w-AlN, complex formed by a native N interstitial and a native N interstitial (N$_\text{i}$–N$_\text{i}$), charge +1, C1 symmetry, local vibrational mode: the 2nd highest of 3, shared by the defect's N and N by r2SCAN => harmonic isotopic shift on replacing both ¹⁴N atoms of the defect with ¹⁵N -31.8 cm-1, Δω$_{harm}$ (¹⁴N → ¹⁵N, one N at 1.41 Å from the defect N) -7.2 cm-1
bare, unpassivated (-111) surface of the monoclinic polymorph of HfO$_{2}$, surface O atom (bonded to 2 Hf, and to Mg of the adsorbate; level with the adsorbate-free surface's top heavy atom) beside intact adsorbed MgCp2, 0.76 nm⁻² coverage by PBEsol ΔSCF on r²SCAN+rVV10 geometries (remark: its lab check passed, but had no case like this; partly dissociated, with a bond stretched by over 18%) => BE(O 1s) relative to E$_{vac}$ of the surface prior to adsorption (single-line experimental calibration) 535.09 eV, O 1s core-level shift with respect to the substrate line -0.56 eV
missing O atom near the interface of amorphous La$_{2}$O$_{3}$ with amorphous SiO$_{2}$, 0.8 Å into the amorphous La2O3 from interface 2, total charge +1, reaction: H in the O vacancy → the vacancy + H on a nearby anion by HISS (remark: one path at one site in one model; not checked against measurements) => forward activation energy 1.62 eV, reverse energy barrier 0.59 eV, energy change of the reaction (products minus reactants) 1.03 eV
a-SiO$_{2}$ with 4.1 surface OH sites per nm², band of the bend of OH bonded to Si (the lower in wavenumber of 2 such; 4 modes per cell) at the reacting site before the step O-H* + SiMe3Cl → O-SiMe3* + HCl, computational cell 1.5 nm² in area by r²SCAN+rVV10 (remark: such values missed their lab check in r2SCAN+rVV10; one small patch, and a learned potential made the glass) => intensity-weighted centroid of the harmonic frequencies 872 cm-1
clean Ni(111) single-crystal surface, ordered monolayer of the alkyne C12H5F17 (R-C≡CH → RCC* + ½ H2, R = 1H,1H,2H,2H-perfluorodecyl), 2.75 molecules/nm², 1 per cell by rev-vdW-DF2 (remark: this kind of calculation missed its lab check; such changes were mostly too negative) => Φ$_{coated}$ − Φ$_{uncoated}$ 0.15 eV
non-crystalline Ga-Zn oxide of metal composition Ga:Zn = 1:1, O atom (bonded to 1 Ga and 3 Zn at 1.92 to 2.00 Å), defect-free quenched configuration #3 by r2SCAN (remark: such values missed their lab check; a learned potential made the glass) => ¹⁷O quadrupolar coupling constant C_Q -1.88 MHz, quadrupole asymmetry parameter η 0.77
the reaction Rh(EtCp)(chd)(g) + 17/2 H2(g) → Rh(s) + C6H6(g) + 7 CH4(g), chd: 1,3-cyclohexadiene by ωB97M(2) with measured sublimation enthalpies (remark: the same calculation in ωB97M-V missed its lab check) => enthalpy of reaction at 298 K -6.43 eV
transition state of the gas-phase reaction HfCp2Cl2 + cyclo[CH2SiH2CH2SiH2] → Hf(CH2SiH2CH2SiH2(cyclo[CHCHCHCHCH]))CpCl2, singlet path; second reactant: a molecular model of a carbosilane ring of two Si; surface modeled: a low-k organosilicate by ωB97X-D3(BJ) (remark: another of the model's groups binds in the highest saddle, which may lie too low) => magnitude of the imaginary vibrational frequency 162 cm-1, length of the shorter additional bond between the reactants (Hf-H) 2.11 angstrom, Mayer bond order of the shorter additional Hf-H bond between the two reactants 0.23, Hf–H bond length for the longer additional bond between the two reactants 2.37 angstrom, Hf–H Mayer bond order (longer extra bond linking the reactants) 0.13, r_Hf–Si (extra reactant–reactant bond) 2.91 angstrom
bond-breaking step CH$_{3}$CH$_{2}$I* → C$_{2}$H$_{5}$* + iodine adatom on ruthenium (0001) with a preadsorbed PF$_{3}$ density of 2.9 nm⁻², slab area 1.02 × 10⁻¹⁴ cm² per cell by harmonic transition-state theory on rev-vdW-DF2 (remark: this method missed its lab check on clean surfaces' barriers) => log₁₀ of the forward rate constant k$_{f}$ (s⁻¹) at 200 °C 8.3, log₁₀ of the forward rate constant k$_{f}$ (s⁻¹) at 300 °C 9.0, log₁₀ of the forward rate constant k$_{f}$ (s⁻¹) at 400 °C 9.5, log10 of the reverse rate constant in s⁻¹ at 300 °C, per site at unit coverages -4.3
β-Si3N4 (P63/m), B on Si's site next to C on Si's site, net spin 2 μB at charge +1 and 1 μB at charge 0, in a metastable form at charge 0 by HSE06 (remark: such values missed their lab check) => Franck–Condon shift d$_{FC}$ in charge state +1, from the geometry of charge state 0 0.91 eV, Huang–Rhys factor in charge state +1, starting from the geometry of charge state 0 14, effective harmonic phonon energy of the q = +1 potential energy curve in the +1/0 configuration coordinate diagram 56 meV, Franck–Condon shift d$_{FC}$ in charge state 0, from the geometry of charge state +1 1.07 eV, Huang–Rhys factor in charge state 0, starting from the geometry of charge state +1 16, effective harmonic phonon energy of the q = 0 potential energy curve in the +1/0 configuration coordinate diagram 61 meV
clean GaN(10-10) surface, C atom (in CH3; bonded to 3 H, and to Ga of the surface; one of 2 alike) of reacted GaMe3 (split into CH3Ga (on Ga and N) and 2 × CH3 (on Ga)), 1.01 nm⁻² coverage by PBEsol ΔSCF on r²SCAN+rVV10 geometries (remark: not checked against measurements; other products may be lower) => C 1s BE shift relative to C coordinated to 3 H and one Ga in trimethylgallium (TMG) vapor -1.17 eV
amorphous In-Zn oxide (In:Zn = 2:1), O atom (bonded to 3 In; 3.45 Å from the defect) at an O vacancy (charge +2; the missing O was bonded to 3 In; nearest metals In at 2.4 Å, In at 2.5 Å, Zn at 2.8 Å, In at 3.2 Å and In at 3.4 Å) by LAK on r²SCAN geometries (remark: such values missed their lab check; a learned potential made the glass) => ¹⁷O quadrupolar coupling constant C_Q 4.45 MHz
reactant complex of the gas-phase insertion MoCp2Cl2 + SiCl2 → Mo(SiCl3)Cp2Cl, total electron spin 0 by PBE0-D3(BJ)//ωB97X-D3(BJ) (remark: not checked against measurements) => 298 K enthalpy referenced to the isolated reactants -93.0 kJ/mol
the aqueous equilibrium [Co(H2O)6]³⁺ + Br⁻ ⇌ [CoBr(H2O)5]²⁺ + H2O by r²SCAN-D4/SMD//B3LYP-D4 with no outer waters (remark: the same calculation in ωB97M-V/SMD missed its lab check; the method's mean absolute error on like measurements is 10.1 log units; a species may have a lower form) => lg K for complex formation at 25 °C 12.6
Pt interstitial in a-W$_{50}$Si$_{20}$N$_{30}$, largest interstitial voids as initial sites, relaxed, arithmetic mean over sites by RPBE on r²SCAN geometries (remark: the same calculation in r2SCAN missed its lab check; a learned potential made the glass; single hops understate the barrier to diffusion) => lowest single-hop migration barrier 1.46 eV, dissolution energy at the saddle point of the lowest-barrier hop, relative to bulk Pt 1.38 eV
wurtzite ZnO (P63mc), Bi on Zn's site, net spin 1 μB at charge +2 and 0 μB at charge +1 by HSE06 (remark: such barriers missed their lab check, and real ones can be far lower) => classical thermal barrier for electron capture from the 1D configuration-coordinate model, starting charge state +2 0.76 eV, Marcus electron-capture barrier, q = +2 0.75 eV, classical hole-capture energy barrier from the crossing of the configuration-coordinate curves, initial charge +1 0.03 eV, Marcus barrier for hole capture in charge state +1 0.03 eV
hexagonal TaSi$_{2}$ (P6$_{2}$22, hexagonal), vacancy-mediated K diffusion, substituting for Si, as a complex with a vacant Si site by PBEsol on r²SCAN geometries (remark: not checked against measurements; activation energies built on it missed their lab check) => diffusion barrier along [001] 2.60 eV, upper bound on the migration barrier for three-dimensional diffusion 2.71 eV, maximum saddle-point energy of the dopant-moving jumps, with the lowest dopant–vacancy pair as zero 2.35 eV
monoclinic CoGe (C2/m, monoclinic) by LAK (remark: not checked against measurements) => specific Sharvin conductance, (001) plane 0.429 ×10¹⁵ S/m², specific Sharvin conductance, (100) plane 0.319 ×10¹⁵ S/m², specific Sharvin conductance, (010) plane 0.943 ×10¹⁵ S/m², specific Sharvin conductance, (110) plane 0.903 ×10¹⁵ S/m², specific Sharvin conductance, (101) plane 0.419 ×10¹⁵ S/m², specific Sharvin conductance, (011) plane 0.831 ×10¹⁵ S/m²
single adatom of Pd at a step of type A (square microfacet) on Co(0001) by transition-state theory on r²SCAN+rVV10 with RPBE's prefactor (remark: this method missed its lab check on barriers; the prefactor is assumed, and may be tenfold off; only a scale, as the barrier is under 3 kT) => push-out rate per path for descending the step at 250 °C 1e+11 s⁻¹, push-out rate per path for descending the step at 400 °C 1.9e+11 s⁻¹
Ga interstitial in a-WSi$_{2}$, largest interstitial voids as initial sites, relaxed, arithmetic mean over sites by RPBE on r²SCAN geometries (remark: not checked against measurements; a learned potential made the glass) => solution energy with respect to elemental bulk Ga 0.58 eV
interstitial H atom near the interface of a Si$_{3}$N$_{4}$ layer on Si(111), 5.8 Å deep on the Si side of interface 1, 2 Si bonds for q = +1, 1 Si bonds for q = -1, E$_{F}$ = E$_{VBM}$(Si), μ from H$_{2}$ molecules by r2SCAN (remark: one site in one model; not checked against measurements) => E^f (q = +1) 0.93 eV, E^f (q = 0) 1.52 eV, E^f (q = -1) 2.14 eV
4H-SiC (P63mc), S on C's site next to vanadium (V, which isn't a vacancy) on Si's site, 4H polytype, charge +1, spin 1, on the quasi-cubic site of C and the quasi-cubic site of Si, about C3v symmetry, nucleus: S with 3 Si at 2.18 Å and 1 V at 2.31 Å, part of the defect, 2.31 Å from the atom with the most spin by HSE06 (remark: the isotropic part lacks core polarization) => A$_{iso}$(³³S) -10.6 MHz, b(³³S) [A∥ = a + 2b] -0.32 MHz
cubic ordered Mg$_{0.75}$Cd$_{0.25}$Te (P-43m, cubic), interstitial Au atom (Au$_\text{i}$), ordered alloy, at the chemical-potential limit that minimizes the defect formation energy, μ_Au = 0 eV referenced to the element by r²SCAN+rVV10 with HSE06 band edges (remark: a lower state may be missing; not checked against measurements) => defect formation energy at the valence band maximum (q = +2) 0.32 eV, defect formation energy at the valence band maximum (q = +1) -0.21 eV, defect formation energy at the valence band maximum (q = 0) 1.88 eV, defect formation energy at the valence band maximum (q = -1) 3.73 eV, defect formation energy with E$_{F}$ halfway between the VBM and CBM 1.16 eV
zinc-blende SiGe (F-43m), interstitial Cr, an ordered alloy, charge +1, spin 5/2, about Td symmetry, nucleus: Cr with 4 Si at 2.51 Å and 6 Ge at 2.81 to 2.82 Å, part of the defect and with the most spin by HSE06 (remark: not checked against measurements) => eQV_zz/h at the ⁵³Cr nucleus 0.00 MHz
low-density a-InGaZnO$_{4}$ (4.75 g/cm³) with interstitial Cl, at a site where it is a chloride anion at net charge -1, Cl bound to neighboring Zn at 2.42 Å and In at 2.66 Å, electron chemical potential at the CBM, μ_Cl = ½μ(Cl$_{2}$) by HSE06 (relaxed in HSE06) (remark: a learned potential made the glass; not checked against measurements; one site in one model; includes a lasting rearrangement of the glass) => defect formation energy E^f[X^q] for q = -1 -1.77 eV
GaAs(110) slab, initially bare, with H surface coverage of 11.8 atoms per square nanometre, removal of one surface atom as AsH3(g), periodic surface cell, 1.35 nm² in area by RPBE//r²SCAN+rVV10 (remark: not checked against measurements; a rebuilt layer, which a real surface needn't reach; an upper bound) => E$_{removal}$ (easiest site found, any ligands from the surface) 0.69 eV
interfacial V in the Mo(110)/SiO$_{2}$(0001) coincidence interface (crystalline SiO$_{2}$, α-quartz structure, O-terminated), 1 solute per 1.19 nm², 17:6 surface unit cell match, twist angle 4.7°, SiO$_{2}$ strain -0.9% and -4.3% by r2SCAN (remark: not checked against measurements; an idealized interface, with no sites tried inside the SiO2; the partner has distorted) => E$_{seg}$,min (from a bulk Mo substitutional site, negative if bound) -0.54 eV
polar orthorhombic (Pca21) Hf0.5Zr0.5O2 with Tb on 18.8% of the cation sites and compensating vacancies on 4.69% of the O sites, stress-free, one quasi-random Hf13Zr13Tb6O61 cell, uniform polarization reversal through the tetragonal structure by HSE06 on r²SCAN+rVV10 geometries (remark: not checked against measurements; the polar phase is strongly distorted; a more distorted form of the stress-free polar phase is lower; the tetragonal structure is distorted; the reversed state isn't stable) => energy barrier to the tetragonal phase 5.4 meV per formula unit
α-As$_{2}$Te$_{3}$, Pb substitutional on As (Pb$_\text{As}$), Wyckoff 4i, first shell of 3 Te, mean neighbour distance 2.67 Å, at the chemical-potential limit most favourable to the defect (Pb: -0.97 eV, As: -0.02 eV, zero = pure element) by r²SCAN+rVV10 with HSE06 band edges (remark: not checked against measurements) => defect formation energy at the valence band maximum (q = -1) 0.70 eV, defect formation energy with E$_{F}$ halfway between the VBM and CBM 0.32 eV
MoF$_{5}$* dissociation to MoF$_{4}$* + F* on Zn/Mo(110) with 14.3 Zn atoms/nm², slab area 1.12 × 10⁻¹⁴ cm² per cell by r²SCAN+rVV10//rev-vdW-DF2 (remark: the same calculation in rev-vdW-DF2 missed its lab check on clean surfaces' barriers; the barrier may be too high, as the path starts above the reactants' lowest state) => transition-state energy relative to the adsorbed reactant 0.47 eV, E$_{TS}$ relative to the gas-phase reactant -1.51 eV, E$_{TS}$(covered) − E$_{TS}$(clean), both relative to the gas phase 2.93 eV
Al$_{2}$O$_{3}$/Si(001), Si atom (bonded to 4 Si at 2.35 to 2.36 Å; 5.8 Å from the defect's centre; 7.2 Å into the Si from the interface) at interstitial H (charge -1; 7.4 Å into the Si from the interface) in a stack by HSE06 ΔSCF (remark: atoms' shifts narrowly missed their lab check; one small model of the interface; the frozen core made Si's shifts 12% too large in test molecules) => Si 2p core-level binding-energy shift ΔE$_{B}$ from the average peak position inside the pristine silicon -0.28 eV
C interstitial in a TiN(001)/monoclinic HfO$_{2}$(010)/TiN(001) stack containing 3.7 additional O per nm², in the outermost atomic layer of the electrode at interface 1, areal density 9.4×10¹³ cm⁻² by LAK (remark: one site in one model; not checked against measurements) => formation energy at the electrode's Fermi level (against graphite) 2.16 eV